the reaction CO2* → CO* + O* on Mo(110) precovered with 10.7 CO per nm², 1.12 nm² cell by harmonic transition-state theory on rev-vdW-DF2 (remark: this method missed its lab check on clean surfaces' barriers; any barrier to entering the layer is left out; the saddle is mainly another motion than the bond's breaking) -> log10 of the reactive uptake coefficient at 300 °C, excluding site blocking by the layer -4.9
reaction Ru(C2H5)Cp(CO)2* → Ru(C2H5)Cp(CO)* + CO* on Ru(0001) precovered with 3.1 C2H5 per nm², surface cell area 1.59 nm² by harmonic transition-state theory on RPBE//rev-vdW-DF2 (remark: the barrier may be too high, as the path starts above the reactants' lowest state; may be too fast, as any rise to the separated fragments isn't counted) -> log10 of the reactive uptake coefficient at 300 °C, excluding site blocking by the layer -12.0
AlH2(Me-amd)* → AlH2* + Me-amd* over Rh(111), Me-amd: N,N'-dimethylacetamidinate by harmonic transition-state theory on rev-vdW-DF2 (remark: this method missed its lab check on barriers) -> log10 of the reactive sticking coefficient at 300 °C 0.0
reaction Cu(acac)2* → Cu(acac)* + acac* on Al-terminated θ-CuAl2(001) precovered with 1.6 acac per nm², 1.83 nm² cell, acac: acetylacetonate by harmonic transition-state theory on r2SCAN+rVV10//rev-vdW-DF2 (remark: the same calculation in rev-vdW-DF2 missed its lab check on clean surfaces' barriers; the barrier may be far too high, as the path may not begin at the reactant's lowest pose; the saddle has no imaginary mode on a rigid slab; the surface itself rearranges; may be too fast, as any rise to the separated fragments isn't counted) -> log10 of the reactive uptake coefficient at 300 °C, excluding site blocking by the layer 0.0